Computed values

According to rev-vdW-DF2, the OH overlayer on tetragonal MoSi2(110) (mixed Mo/Si termination) (in-plane cell area 1.25 nm²) has a work function (0.8 per nm²) of 4.37 eV, a mean Bader charge per adsorbate (0.8 per nm²) of -0.79 e, a work function (2.4 per nm²) of 4.24 eV, a mean Bader charge per adsorbate (2.4 per nm²) of -0.79 e, a work function (5.6 per nm²) of 4.62 eV and a mean Bader charge per adsorbate (5.6 per nm²) of -0.73 e. At the rev-vdW-DF2 level, an ordered monolayer of the sulfonic acid C8H18O3S (R-SO3H → RSO3* + H*, R = octyl, H* on a surface anion) on pristine (111) face of Cu2O (remark: not checked against measurements; a non-stoichiometric surface may be more stable; a small difference, which magnifies errors; at one density or more, not every molecule is bonded to the surface; at one density or more, protons moved, so the layer isn't quite the equation's product; at one density or more, includes a rearrangement of the surface) shows a reaction energy per added molecule (on going from 3.23 to 4.84 per nm², negative if favourable) of -1.2 eV. At the transition-state theory on ωB97M-V//r2SCAN+rVV10 level, the reaction N-H* + HfCp(OMe)3 → N-Hf(C5H5)(OMe)2* + MeOH (HfCp(OMe)3 = (cyclopentadienyl)trimethoxohafnium) at a full inhibitor layer of acetic acid (bound by AcOH + NH2* → C2H3O2* + NH3; 4.3 per nm²) on amorphous Si3N4 with 4.3 NH2 and 4.3 NH per nm² (1.16 nm² cell, gas at 10 Pa) (remark: not checked against measurements; its edge-sharing tetrahedra may be unusually reactive; one patch of a glass that a learned potential made; the slab has a lower form; with estimated vibrations) shows a log10 of the net rate per site in s⁻¹, ignoring competing reactions (150 °C) of -12.4, a log10 of the net rate per site in s⁻¹, ignoring competing reactions (250 °C) of -11.4 and a log10 of the net rate per site in s⁻¹, ignoring competing reactions (350 °C) of -10.7. According to LDA on r2SCAN geometries, the four-layer ABC-stacked (cubic) inclusion on (0001) in hexagonal CdSe (P6_3mc, #186) (two-interface total) (remark: not checked against measurements) has a fault energy of -12.0 mJ/m². According to r²SCAN, an O atom (bonded to 3 In; to 4 In without the defect; 2.87 Å from the defect) at an O vacancy (charge +2; the missing O was bonded to 2 In and 2 Zn; nearest metals In at 2.2 Å, Zn at 2.3 Å, Zn at 2.4 Å, In at 2.5 Å and In at 3.4 Å) in amorphous phase of In-Ga-Zn-O with 4:2:3 cation stoichiometry (remark: not checked against measurements; a learned potential made the glass; without the cell's charged background, about 0.2 eV higher per unit of positive charge; with the core hole its sign may differ) has an initial-state O 1s binding-energy shift (relative to its element's mean in the defect-free film) of 0.49 eV and an initial-state O 1s binding-energy shift (relative to the same atom without the defect) of -0.11 eV. At the DD-r2SCAN level, a silicon–oxygen divacancy in quartz (SiO2) (P3_221, #154) (spin-polarized, total moment 1 μB at charge state -1 and 0 μB at charge state -2) (remark: it has rearranged away from the named sites; such values missed their lab check) shows an emission width at 0 K (electron capture at charge -1) of 0.67 eV. At the PBEsol ΔSCF on r2SCAN+rVV10 geometries level, a Cl atom (bonded to 3 W of the surface) of reacted SiMe3Cl (split into C3H9Si (on W) and Cl (on W)) on pristine tungsten (110) substrate (coverage 0.88 × 10¹⁴ cm⁻²) (remark: not checked against measurements; other products may be lower) shows a core-level Cl 2p3/2 binding-energy shift (relative to Cl bonded to Si in gaseous SiMe3Cl, after adding the adsorbate-free surface's work function) of -0.70 eV. At the PBEsol + Landauer transport level, Cl substituting for Al at the (211) twin boundary in θ-CuAl2 (number of solute atoms per unit GB area = 1.36 nm⁻²) (remark: the same calculation in r2SCAN missed its lab check on pure metals' clean boundaries; may include another fault beside the boundary; may not be converged) shows a specific resistance added to the clean boundary's of 0.063 fΩ m², a specific resistance of 0.929 fΩ m², a mean electron reflection probability of 47.9 % and a Landauer conductance per area of 0.5148 ×10¹⁵ S/m². According to scalar-relativistic r2SCAN, the C + Si system (two neutral atoms in free space) (lowest-lying state found, unrestricted orbitals) has an expectation value of S² (0.07 Å apart) of 2.00, an expectation value of S² (0.1 Å apart) of 2.00, an expectation value of S² (0.125 Å apart) of 2.00, an expectation value of S² (0.15 Å apart) of 0.01, an expectation value of S² (0.2 Å apart) of 0.00 and an expectation value of S² (0.25 Å apart) of 0.00. According to ωB97M-V//r2SCAN+rVV10, the etch step (*Si)2(*SiH)SiH + H2(g) → (*Si)2SiH2 + *SiH2 (H2 breaking the Si-Si dimer bond) on Si(100)-(2×1), with one H on each dimer atom (1.18 nm² cell) (remark: r2SCAN+rVV10 missed its lab check on barriers) has an activation barrier (from the adsorbed state) of 2.70 eV, a transition-state energy (relative to the separated reactants) of 2.64 eV, a reverse barrier of 2.98 eV and an overall barrier (largest rise from any state to a later one) of 2.70 eV. According to PBE0-D3(BJ), the gas-phase reaction Al(CH2CHCH2)(C2H5)2 → Al(CH2CHCH2)(C2H5) + C2H5 (remark: not checked against measurements) has a reaction enthalpy at 298 K of 289.7 kJ/mol and a reaction entropy at 298 K and 1 bar of 182 J/(mol K). According to LAK + Boltzmann transport with a constant mean free path, CaGaSn (P63/mmc) (r2SCAN structure) (remark: not checked against measurements) has a transverse orbital magnetoresistance Δρ/ρ (averaged over three axes, with field times mean free path at 100 T nm) of 1.8 %, a transverse orbital magnetoresistance Δρ/ρ (averaged over three axes, with field times mean free path at 1000 T nm) of 93 %, a longitudinal orbital magnetoresistance Δρ/ρ (averaged over three axes, with field times mean free path at 100 T nm) of 0.43 % and a longitudinal orbital magnetoresistance Δρ/ρ (averaged over three axes, with field times mean free path at 1000 T nm) of 6.4 %.